r²SCAN+rVV10 run on bare TiN(100), reaction SiMe2(NMe2)2 → SiMe2(NMe2)* + NMe2* (dissociative adsorption), 1.16 nm² cell (remark: crowded by its periodic images) finished: Si-N distance at the transition state (a bond that the reaction breaks) = 2.31 Å, lower bound on the transition state's imaginary frequency = 81 cm-1